{"formula": "Mg atom dissolved interstitially in amorphous CaMgSi2O6", "case": "Fermi level at mid-gap", "xc": "r2SCAN+rVV10 on r2SCAN geometries", "remark": "not checked against measurements; a learned potential made the glass", "stable charge state q [e]": 2}
{"formula": "Rh atom dissolved interstitially in amorphous La2O3", "case": "Fermi level at mid-gap", "xc": "PBEsol on r2SCAN geometries", "remark": "not checked against measurements; a learned potential made the glass", "stable charge state q [e]": 1}